First-principles data

- LaScTa2S8 [Cm]: DFT-PBE (remark: doubtful) hole eff. mass (directional harmonic avg.) 2.403 m_e
- CsNaGeAs$_2$ [Ima2]: DFT-PBE (remark: doubtful) hole eff. mass (directional harmonic avg.) 1.733 m_e
- Cs2Tl2Br3Cl3 [Fmm2], +1.6% uniaxial strain along [010], other dimensions held: r2SCAN+D4 (remark: doubtful) hole eff. mass (directional harmonic avg.) 0.573 m_e
- Sc$_2$InAlN$_4$ [P2/m]: mBJ hole eff. mass (directional harmonic avg.) 0.533 m_e
- InGaAlP3 [Imm2], -1.5% biaxial strain in the (001) plane: PBE+D3(BJ) hole eff. mass (directional harmonic avg.) 0.233 m_e
- MgSn3O4, sheet: LAK hole eff. mass (directional harmonic avg.) 7.584 m_e
- In$_2$GeSiO$_7$ [Cm], +3.6% biaxial strain parallel to (001), zero out-of-plane strain: PBE+D3 (remark: doubtful) hole eff. mass (directional harmonic avg.) 1.640 m_e
- cubic CsGeBr3 [Pm-3m]: GLLB-SC hole eff. mass (directional harmonic avg.) 0.086 m_e
- Hf$_3$ZrO$_8$ [I$\bar{4}$2m]: DFT-PBEsol (remark: doubtful) hole eff. mass (directional harmonic avg.) 1.276 m_e
- orthorhombic tridymite (SiO$_2$) [C222$_1$], +3% strain along the [010] axis, no transverse cell relaxation: DFT-PBE (remark: doubtful) hole eff. mass (directional harmonic avg.) 2.608 m_e
- Cd$_2$SnSiN$_4$ [Pc]: LAK (remark: doubtful) hole eff. mass (directional harmonic avg.) 0.625 m_e
- GaAl2P2N [Imm2]: PBE+D3(BJ) hole eff. mass (directional harmonic avg.) 0.324 m_e